DFT results

Crystal  Space group  System  Method  Remark  Result
AsB3O6  C2  -  r2SCAN  -  mass density 3.151 g/cc; mean distance to the closest neighbouring atom 1.409 Å; c 6.280 Å; conventional unit-cell parameter β 105.7 degrees; mean distance d_avg of the 6 nearest atoms from the As site 2.245 Å
Sr2IrAgC  P4/mmm  -  r2SCAN  -  mass density 6.912 g/cc; mean distance to the closest neighbouring atom 2.545 Å; length of lattice vector a 5.517 Å; c 3.846 Å; mean distance d_avg of the 8 nearest atoms from the Ag site 3.363 Å
Nb₂Ru₅Ir  Amm2  -  r2SCAN  -  mass density 12.58 g/cc; mean distance to the closest neighbouring atom 2.694 Å; length of lattice vector a 4.379 Å; cell length b 5.533 Å; c 9.625 Å; mean distance d_avg of the 12 nearest atoms from the Nb site 2.746 Å
B2 AuMg  -  +2.25% equibiaxial strain in (001)  r2SCAN  -  mass density 10.37 g/cc; mean distance to the closest neighbouring atom 2.846 Å; shortest center-to-vertex distance in the Au coordination polyhedron 2.846 Å; maximum distance from Au to its first-shell neighbors 2.846 Å; lattice strain Δd/d_0 of the (001) planes -3.181 %
Al₂SnTe  I4̄2d  -  r2SCAN  -  mass density 4.108 g/cc; mean distance to the closest neighbouring atom 2.673 Å; length of lattice vector a 6.223 Å; c 12.54 Å; mean distance d_avg of the 4 nearest atoms from the Al site 2.703 Å
CrWCl6  R-3  -  PBEsol  not the ground state  mass density 4.519 g/cc; mean distance to the closest neighbouring atom 2.371 Å; length of lattice vector a 5.939 Å; c 16.18 Å; average bond length from Cl to its 2 closest atoms 2.371 Å
Hf₂Sn  I4/mcm  -  r2SCAN  -  mass density 11.93 g/cc; mean distance to the closest neighbouring atom 2.874 Å; length of lattice vector a 6.879 Å; c 5.599 Å; mean distance d_avg of the 10 nearest atoms from the Sn site 2.937 Å
RuCuAl₂  Cm  -  PBEsol  -  mass density 6.923 g/cc; mean distance to the closest neighbouring atom 2.517 Å; length of lattice vector a 9.194 Å; cell length b 3.117 Å; c 3.959 Å; conventional unit-cell parameter β 112.5 degrees
PdAl₅  I4/mcm  -  r2SCAN  -  mass density 3.974 g/cc; mean distance to the closest neighbouring atom 2.601 Å; length of lattice vector a 6.359 Å; c 9.975 Å; mean distance d_avg of the 10 nearest atoms from the Pd site 2.622 Å
TaIr  Pnma  -  r2SCAN  -  mass density 19.07 g/cc; mean distance to the closest neighbouring atom 2.649 Å; length of lattice vector a 5.315 Å; cell length b 4.456 Å; c 5.488 Å; minimum distance from Ir to any other atom 2.649 Å
Fr₄BiAsP₄  Fmm2  -  HSE06  -  mass density 5.114 g/cc; mean distance to the closest neighbouring atom 2.857 Å; length of lattice vector a 10.13 Å; cell length b 10.62 Å; c 15.70 Å; average bond length from As to its 2 closest atoms 2.267 Å
YLuPdZnO6  R3  -  HSE06  -  mass density 7.530 g/cc; mean distance to the closest neighbouring atom 2.032 Å; length of lattice vector a 5.529 Å; c 13.29 Å; average bond length from Y to its 6 closest atoms 2.331 Å; average bond length from Lu to its 6 closest atoms 2.276 Å